| formula | system | functional | remark | segregation energy from its most stable site in bulk Ir (negative if bound) (most stable site) [eV] |
|---|---|---|---|---|
| Ti at the Σ9 symmetric tilt GB in fcc Ir with boundary plane (114) and tilt axis [1$\bar{1}$0] | number of solute atoms per unit GB area = 0.8 nm⁻² | r²SCAN | this method missed its lab check; a lower structure may exist | -0.41 |